Simulation summary

## ErMnSi (No. 62)
r²SCAN results
density: 7.49 g/cm³
energy above competing phases: -8 meV/atom
states at Fermi level: 0.76 per eV per atom

## Ta<sub>4</sub>W<sub>3</sub>Os<sub>2</sub>Cu (No. 166)
PBE results
density: 17.61 g/cm³
cohesive energy: 7.93 eV/atom
states at Fermi level: 0.42 per eV per atom